DFT results

Ho8Ir24B5 (space group Pm-3m)
functional: r²SCAN
ΔHf: -0.76 eV atom⁻¹